| Compound | System | Theory | Remark | Result |
|---|---|---|---|---|
| originally adsorbate-free Si(100) with buckled dimer rows in p(2×2) order, with 6.8 HF nm⁻² added by adsorption | reaction HF(g) → HF(surface, split or whole), 1.18 nm² slab cell | (RPA+rSE)@PBEsol//r2SCAN+rVV10 | r2SCAN+rVV10 missed its lab check on metals; a rebuilt layer, which a real surface needn't reach | mean reaction energy (from zero up to this coverage) -2.43 eV |
| bare Cu(110) following bromine adsorption, 16.7 × 10¹⁴ cm⁻² Br added | reaction Br(g) → Br(surface), 0.72 nm² slab cell | r2SCAN+rVV10 | this method missed its lab check; a rebuilt layer, which a real surface needn't reach | mean reaction energy (from zero up to this coverage) -2.64 eV |
| initially bare amorphous HfO2, after adsorbing 2.5 HCl per nm² | reaction HCl(g) → HCl(surface, split or whole), 1.20 nm² cell | RPBE//r2SCAN+rVV10 | not checked against measurements; a rebuilt layer, which a real surface needn't reach; one patch of a glass that a learned potential made | mean reaction energy (from zero up to this coverage) -1.15 eV; mean reaction energy (from 0.8 per nm² up to this coverage) -0.81 eV |
| bare Al(100) following chlorine adsorption, 12.6 × 10¹⁴ cm⁻² Cl added | reaction 1/2 Cl2(g) → Cl(surface), 1.27 nm² slab cell | RPBE//r2SCAN+rVV10 | r2SCAN+rVV10 missed its lab check; a rebuilt layer, which a real surface needn't reach | mean reaction energy (from zero up to this coverage) -1.92 eV; mean reaction energy (from 9.4 per nm² up to this coverage) -1.86 eV |
| initially bare β-Si3N4(10-10), after adsorbing 1.5 Cl per nm² | reaction HCl(g) → Cl(surface) + 1/2 H2(g), 1.32 nm² cell | rev-vdW-DF2//r2SCAN+rVV10 | not checked against measurements; a rebuilt layer, which a real surface needn't reach | mean reaction energy (from zero up to this coverage) -2.27 eV |